Simulation summary

Calculations on hexagonal MoSi2 with LDA (remark: doubtful: the gap is so narrow that the bands may be crossed or inverted) yield a computed smallest direct gap of 0.494 eV.
With HSE06, we obtain for Sr2NF (#166) a computed smallest direct gap of 2.600 eV.